When an O atom (bonded to 3 In and 1 Zn; 2.71 Å from the defect) at interstitial H (charge -1; as a hydroxyl; nearest metals In at 2.6 Å, Zn at 2.6 Å, In at 2.6 Å, In at 2.6 Å and Zn at 2.7 Å) in amorphous mixed oxide of indium, gallium and zinc in the atomic proportions 2:1:1 is calculated with r2SCAN meta-GGA (remark: not checked against measurements; a learned potential made the glass; it may ionize in a larger cell; metals trap two of the electrons, and in HSE06 such forms are almost never as stable as charge +1; without the cell's charged background, about 0.2 eV higher per unit of positive charge; with the core hole its sign may differ), the initial-state O 1s core-level binding energy shift relative to the O average in the defect-free film is -0.12 eV and the defect-induced initial-state shift in the O 1s binding energy of the same atom is -0.03 eV. When an O atom (of a hydroxyl; neighbours In at 2.07 Å (which has 6 O), In at 2.11 Å (6 O); H at 0.977 Å; 0.98 Å from the defect) at an O vacancy holding two H (charge +2; as one H on metal and a hydroxyl; the missing O was bonded to 2 Ga and 2 Zn; nearest metals Ga at 1.8 Å, Ga at 1.9 Å, Zn at 2.6 Å, Zn at 3.4 Å and Zn at 3.6 Å) in amorphous InGaZnO4 of low density (5.24 g/cm³) is calculated with r2SCAN meta-GGA (remark: not checked against measurements; a learned potential made the glass; includes a lasting rearrangement of the glass; without the cell's charged background, about 0.2 eV higher per unit of positive charge; with the core hole its sign may differ), the initial-state O 1s core-level binding energy shift relative to the O average in the defect-free film is 0.26 eV and the defect-induced initial-state shift in the O 1s binding energy of the same atom is 0.63 eV. When an O atom (bonded to 1 In and 3 Zn; 3.32 Å from the defect) at an O vacancy (charge 0; the missing O was bonded to 1 Ga and 2 Zn; nearest metals Ga at 1.5 Å, Zn at 1.6 Å, Zn at 1.7 Å, Zn at 3.2 Å and Ga at 3.3 Å) in amorphous mixed oxide of indium, gallium and zinc in the atomic proportions 1:1:2 is calculated with r2SCAN meta-GGA (remark: not checked against measurements; a learned potential made the glass; with the core hole its sign may differ), the initial-state O 1s core-level binding energy shift relative to the O average in the defect-free film is -0.26 eV and the defect-induced initial-state shift in the O 1s binding energy of the same atom is -0.04 eV. When an O atom (bonded to 4 In; 3.89 Å from the defect) at interstitial H (charge -1; as H on metal; nearest metals Ga at 1.6 Å, In at 1.8 Å, Ga at 3.3 Å, In at 3.3 Å and In at 3.5 Å) in a-In-Ga-O (cation ratio In:Ga = 1:1) is calculated with r2SCAN meta-GGA (remark: not checked against measurements; a learned potential made the glass; usually not the lowest form at this charge; includes a lasting rearrangement of the glass; without the cell's charged background, about 0.2 eV higher per unit of positive charge; with the core hole its sign may differ), the initial-state O 1s core-level binding energy shift relative to the O average in the defect-free film is 0.00 eV and the defect-induced initial-state shift in the O 1s binding energy of the same atom is -0.03 eV. We ran r2SCAN meta-GGA on an O atom (neighbours Ga at 1.83 Å (which has 4 O), Ga at 1.86 Å (4 O), Ga at 1.94 Å (3 O); 3.0 Å from the defect) at an O vacancy (charge 0; the missing O was bonded to 1 In and 2 Ga; nearest metals Ga at 1.6 Å, Ga at 1.7 Å, In at 2.2 Å, In at 3.3 Å and Ga at 3.5 Å) in amorphous In-Ga oxide (In:Ga = 1:2) (remark: not checked against measurements; a learned potential made the glass; with the core hole its sign may differ) and found that its initial-state O 1s core-level binding energy shift relative to the O average in the defect-free film is 0.14 eV and its defect-induced initial-state shift in the O 1s binding energy of the same atom is -0.24 eV. We ran r2SCAN meta-GGA on an O atom (bonded to 2 Ga and 1 Zn; 3.42 Å from the defect) at interstitial H (charge -1; as a hydroxyl; nearest metals Zn at 2.4 Å, In at 2.7 Å, Ga at 2.7 Å, Zn at 2.7 Å and In at 2.8 Å) in amorphous mixed oxide of indium, gallium and zinc in the atomic proportions 1:3:2 (remark: not checked against measurements; a learned potential made the glass; metals trap two of the electrons, and in HSE06 such forms are almost never as stable as charge +1; includes a lasting rearrangement of the glass; without the cell's charged background, about 0.2 eV higher per unit of positive charge; with the core hole its sign may differ) and found that its initial-state O 1s core-level binding energy shift relative to the O average in the defect-free film is -0.48 eV and its defect-induced initial-state shift in the O 1s binding energy of the same atom is -0.16 eV. We ran r2SCAN meta-GGA on an O atom (bonded to 1 In, 1 Ga and 2 Zn; 3.38 Å from the defect) at an O vacancy (charge 0; the missing O was bonded to 2 In and 1 Zn; nearest metals Zn at 1.7 Å, In at 1.9 Å, In at 2.1 Å, In at 3.3 Å and Zn at 3.5 Å) in amorphous mixed oxide of indium, gallium and zinc in the atomic proportions 2:1:3 (remark: not checked against measurements; a learned potential made the glass; it may ionize in a larger cell; with the core hole its sign may differ) and found that its initial-state O 1s core-level binding energy shift relative to the O average in the defect-free film is -0.11 eV and its defect-induced initial-state shift in the O 1s binding energy of the same atom is -0.05 eV. When an O atom (bonded to 1 In and 2 Ga; 2.46 Å from the defect) at an O vacancy (charge +2; the missing O was bonded to 1 Ga and 2 Zn; nearest metals Zn at 2.0 Å, Ga at 2.1 Å, Zn at 2.3 Å, In at 3.5 Å and Ga at 3.6 Å) in amorphous In-Ga-Zn oxide (In:Ga:Zn = 4:2:3) is calculated with r2SCAN meta-GGA (remark: not checked against measurements; a learned potential made the glass; without the cell's charged background, about 0.2 eV higher per unit of positive charge; with the core hole its sign may differ), the initial-state O 1s core-level binding energy shift relative to the O average in the defect-free film is 0.32 eV and the defect-induced initial-state shift in the O 1s binding energy of the same atom is 0.50 eV. When an O atom (bonded to 1 In, 1 Ga and 1 Zn; 3.71 Å from the defect) at an O vacancy (charge +2; the missing O was bonded to 2 In and 1 Zn; nearest metals In at 2.3 Å, In at 2.6 Å, Zn at 2.8 Å, Ga at 2.9 Å and Ga at 3.4 Å) in amorphous mixed oxide of indium, gallium and zinc in the atomic proportions 3:2:1 is calculated with r2SCAN meta-GGA (remark: not checked against measurements; a learned potential made the glass; without the cell's charged background, about 0.2 eV higher per unit of positive charge; with the core hole its sign may differ), the initial-state O 1s core-level binding energy shift relative to the O average in the defect-free film is -0.17 eV and the defect-induced initial-state shift in the O 1s binding energy of the same atom is 0.23 eV. We ran r2SCAN meta-GGA on an O atom (bonded to 2 In and 1 Ga; 3.45 Å from the defect) at interstitial H (charge +1; as a hydroxyl; nearest metals Zn at 2.4 Å, In at 2.5 Å, In at 2.8 Å, In at 3.0 Å and In at 3.1 Å) in amorphous mixed oxide of indium, gallium and zinc in the atomic proportions 5:1:3 (remark: not checked against measurements; a learned potential made the glass; without the cell's charged background, about 0.2 eV higher per unit of positive charge; with the core hole its sign may differ) and found that its initial-state O 1s core-level binding energy shift relative to the O average in the defect-free film is 0.06 eV and its defect-induced initial-state shift in the O 1s binding energy of the same atom is 0.05 eV. When an O atom (bonded to 3 In and 1 Zn; 3.29 Å from the defect) at interstitial H (charge +1; as a hydroxyl; nearest metals Zn at 2.5 Å, In at 2.5 Å, Zn at 2.7 Å, In at 2.8 Å and Ga at 3.5 Å) in amorphous mixed oxide of indium, gallium and zinc in the atomic proportions 3:1:2 is calculated with r2SCAN meta-GGA (remark: not checked against measurements; a learned potential made the glass; includes a lasting rearrangement of the glass; without the cell's charged background, about 0.2 eV higher per unit of positive charge; with the core hole its sign may differ), the initial-state O 1s core-level binding energy shift relative to the O average in the defect-free film is 0.48 eV and the defect-induced initial-state shift in the O 1s binding energy of the same atom is 0.29 eV. We ran r2SCAN meta-GGA on an O atom (bonded to 1 In, 2 Ga and 1 Zn; 3.40 Å from the defect) at an O vacancy holding one H (charge +1; as H on metal; the missing O was bonded to 2 In, 1 Ga and 1 Zn; nearest metals Zn at 1.9 Å, In at 2.2 Å, Ga at 2.4 Å, In at 2.6 Å and Zn at 3.1 Å) in amorphous mixed oxide of indium, gallium and zinc in the atomic proportions 2:1:2 (remark: not checked against measurements; a learned potential made the glass; without the cell's charged background, about 0.2 eV higher per unit of positive charge; with the core hole its sign may differ) and found that its initial-state O 1s core-level binding energy shift relative to the O average in the defect-free film is 0.17 eV and its defect-induced initial-state shift in the O 1s binding energy of the same atom is -0.02 eV.